First-principles data

At the r2SCAN+rVV10 level, one Co adatom on strained Ir(111) (εxx = εyy = +3%) (remark: this method missed its lab check on metal adatoms; the program warned about an electronic state) shows an atomic adsorption energy with respect to the isolated atom (negative means binding) of -4.328 eV.
According to RPBE, a single Bi adatom on θ-TaN(0001), with a full layer of NH in the places of the next N (remark: the same calculation in r2SCAN+rVV10 missed its lab check on metal adatoms; it has partly or wholly broken a bond of the surface; an idealized termination) has an atomic adsorption energy with respect to the isolated atom (negative means binding) of -0.196 eV.
According to DFT (PBEsol), an isolated P adatom on a 1T-SnS₂ monolayer (remark: not checked against measurements) has an atomic adsorption energy with respect to the isolated atom (negative means binding) of -2.168 eV.
According to RPBE, a single W adatom on Cu(111) with Ir in a quarter of its top layer (remark: the same calculation in r2SCAN+rVV10 missed its lab check on metal adatoms; the adatom is metastable, as it's lower once it enters or rearranges the surface; the added element's arrangement is assumed) has an atomic adsorption energy with respect to the isolated atom (negative means binding) of -4.200 eV.
At the r2SCAN+rVV10 level, a single Au adatom on bare RuO2(110) (remark: this method missed its lab check on metal adatoms; the slab's magnetism may be an artefact) shows an atomic adsorption energy with respect to the isolated atom (negative means binding) of -1.887 eV.
According to rev-vdW-DF2, a single Sb adatom on bare CoSi2(111), ending in a Si-Co-Si trilayer (remark: not checked against measurements) has an atomic adsorption energy with respect to the isolated atom (negative means binding) of -3.863 eV.
At the r2SCAN+rVV10 level, a single W adatom on Au(111) under 3% of biaxial compression (remark: this method missed its lab check on metal adatoms; a lower site may have been missed; the adatom is metastable, as it's lower once it enters or rearranges the surface) shows an atomic adsorption energy with respect to the isolated atom (negative means binding) of -3.130 eV.
According to r2SCAN+rVV10, an isolated Cu adatom on Al(111) with 0.25 ML of Cu substituted into the surface layer (remark: this method missed its lab check on metal adatoms; the adatom is partly embedded, or the surface buckles under it; the added element's arrangement is assumed) has an atomic adsorption energy with respect to the isolated atom (negative means binding) of -3.725 eV.
According to rev-vdW-DF2, a single Ag adatom on 4H-SiC(0001) with one H bonded to each top Si atom (remark: the same calculation in r2SCAN+rVV10 missed its lab check on metal adatoms) has an atomic adsorption energy with respect to the isolated atom (negative means binding) of -0.254 eV.
According to rev-vdW-DF2, a single Ti adatom on single-layer WSe₂ with its in-plane lattice constant expanded by 3% in both directions (remark: the same calculation in r2SCAN+rVV10 missed its lab check on metal adatoms; a closer site of lower spin may have been missed) has an atomic adsorption energy with respect to the isolated atom (negative means binding) of -1.911 eV.
At the r2SCAN+rVV10 level, Au/W(211) (single adatom) (remark: this method missed its lab check on metal adatoms; the program warned about an electronic state; the slab's magnetism may be an artefact) shows an atomic adsorption energy with respect to the isolated atom (negative means binding) of -4.538 eV.
According to HSE06+D3(BJ)//r2SCAN+rVV10, a single Mn adatom on Si(111), with one F on each top Si atom (remark: the same calculation in r2SCAN+rVV10 missed its lab check on metal adatoms; the program warned about an electronic state; functionals disagree on its spin; an idealized termination) has an atomic adsorption energy with respect to the isolated atom (negative means binding) of -0.795 eV.